{"formula": "Mn2FeCo", "sg": "No. 160", "case": "(11-20) surface, t_film = 7.3 Å", "xc": "MACE-MPA-0 (machine-learned potential)", "surface energy [J/m2]": 2.66}
{"formula": "Ta2NbW5", "sg": "No. 139", "case": "(100) surface, t_film = 11.3 Å", "xc": "rev-vdW-DF2", "remark": "doubtful: it includes the strain energy of another functional's geometry", "surface energy [J/m2]": 3.35}